First-principles data

Q: What does r2SCAN with HSE06 band edges give for vanadium at the Si position in zircon-type ZrSiO4 (remark: less sure for a partly filled d or f shell; a charge may not be stable; the carriers may be the host's own; the host's gap may be too narrow; this method missed its lab check)?
A: The (−1/−2) charge transition level above the VBM is 6.29 eV and the (−1/−2) charge transition level below the CBM is 0.16 eV.

Task: estimate the dielectric-dependent range-separated hybrid r2SCAN result for OH on As's site in free-standing monolayer arsenene (buckled honeycomb) (remark: such values missed their lab check).
Answer: (+1/0) charge transition level above the VBM 0.17 eV, (+1/0) charge transition level below the CBM 2.91 eV, (+1/0) charge transition level relative to the vacuum level -6.12 eV, (0/−1) charge transition level above the VBM 2.25 eV, (0/−1) charge transition level below the CBM 0.83 eV and (0/-1) charge transition level relative to the vacuum level -4.05 eV

Task: estimate the DFT-r2SCAN result for C on Si's site in beta-Si3N4 (space group P63/m) (net spin 0 μB at charge 0 and 1 μB at charge -1) (remark: one charge is never the lowest (negative U); this method missed its lab check).
Answer: (0/−1) charge transition level above the VBM 3.54 eV and (0/−1) charge transition level below the CBM 1.45 eV

Task: estimate the r2SCAN with HSE06 band edges result for Au on Ta's site in ferroelectric LiTaO3 (space group R3c) (remark: spin-orbit coupling matters here, and is left out; less sure for a partly filled d or f shell; a charge may not be stable; the host's gap is unsure).
Answer: (−2/−3) charge transition level above the VBM 3.54 eV, (−2/−3) charge transition level below the CBM 1.90 eV, (−3/−4) charge transition level above the VBM 3.61 eV and (−3/−4) charge transition level below the CBM 1.83 eV

Q: What does DD-RSH-CAM give for Ir on Ti's site in tetragonal BaTiO3 (space group P4mm) (remark: the perfect host is probably unstable at 0 K; spin-orbit coupling matters here, and is left out; less sure for a partly filled d or f shell)?
A: The (+3/+2) charge transition level above the VBM is 0.61 eV, the (+3/+2) charge transition level below the CBM is 3.71 eV, the (+2/+1) charge transition level above the VBM is 1.67 eV and the (+2/+1) charge transition level below the CBM is 2.65 eV.

Task: estimate the DFT-HSE06 result for the K(Cd) defect in zinc-blende cadmium sulfide (space group No. 216) (remark: not checked against measurements).
Answer: (+1/−1) charge transition level above the VBM 0.49 eV and (+1/−1) charge transition level below the CBM 1.62 eV

Task: estimate the HISS result for the V(Ti) defect in anatase (titanium dioxide) (net spin 1 μB at charge -1 and 0 μB at charge -2, in a metastable form at charge -2) (remark: one charge is never the lowest (negative U); this method missed its lab check).
Answer: (−1/−2) charge transition level above the VBM 2.90 eV and (−1/−2) charge transition level below the CBM 1.56 eV

Q: What does DFT-r2SCAN give for the (Ge(Si) + Se(Si)) complex in silicon (net spin 1 μB at charge +1 and 0 μB at charge 0) (remark: this method missed its lab check)?
A: The (+1/0) charge transition level above the VBM is 0.59 eV and the (+1/0) charge transition level below the CBM is 0.18 eV.

Task: estimate the DD-r2SCAN result for the (P(In) + Se(P)) complex in indium phosphide (in its lowest form at each charge) (remark: the pair may not be bound).
Answer: (+2/+1) charge transition level above the VBM 0.24 eV, dε(+2/+1)/dP, referenced to the VBM -2 meV/GPa and linear pressure coefficient of E_CBM − ε(+2/+1) 90 meV/GPa

Task: estimate the DFT-HSE06 result for Na on Sc's site in cubic Sc2O3 (on the 8a site with 6 O neighbours at a mean 2.12 Å) (remark: the host's gap may be too narrow).
Answer: (0/−2) charge transition level above the VBM 1.20 eV and (0/−2) charge transition level below the CBM 4.51 eV

Task: estimate the DD-r2SCAN result for the Sb(Y) defect in cubic yttrium oxide (on the Y site with 6 O neighbours at a mean 2.28 Å, net spin 0 μB at charge 0 and 1 μB at charge -1, in a metastable form at charge 0) (remark: one charge is never the lowest (negative U)).
Answer: (0/−1) charge transition level above the VBM 5.23 eV and (0/−1) charge transition level below the CBM 1.59 eV

Q: What does G0W0@r2SCAN + r2SCAN relaxation energies give for the Mo(Al) defect in luzonite Ga0.75Al0.25As (an ordered alloy) (remark: less sure for a partly filled d or f shell; not converged with the cell's size; not checked against measurements)?
A: The (0/−1) charge transition level above the VBM is 1.41 eV.

Q: What does DFT-r2SCAN give for the (C(Si) + H(i)) complex in α-quartz silica (space group No. 154) (net spin 0 μB at charge +1 and 1 μB at charge 0, in a metastable form at charge 0) (remark: one charge is never the lowest (negative U); this method missed its lab check)?
A: The (+1/0) charge transition level above the VBM is 4.23 eV and the (+1/0) charge transition level below the CBM is 2.37 eV.

Task: estimate the r2SCAN with HSE06 band edges result for Ir on Li's site in ferroelectric LiNbO3 (space group R3c) (remark: spin-orbit coupling matters here, and is left out; less sure for a partly filled d or f shell; an unsure finite-size correction; the host's gap is unsure).
Answer: (+5/+4) charge transition level above the VBM 1.48 eV and (+5/+4) charge transition level below the CBM 3.55 eV

Task: estimate the DD-r2SCAN result for the (As(C) + V(C)) complex in diamond (carbon) (net spin 2 μB at charge +1 and 1 μB at charge 0).
Answer: (+1/0) charge transition level above the VBM 0.70 eV and (+1/0) charge transition level below the CBM 4.88 eV

Task: estimate the HISS result for Cu on Ge's site in rutile GeO2 (space group P42/mnm) (net spin 4 μB at charge +1 and 3 μB at charge 0) (remark: this method missed its lab check).
Answer: (+1/0) charge transition level above the VBM 0.68 eV and (+1/0) charge transition level below the CBM 4.36 eV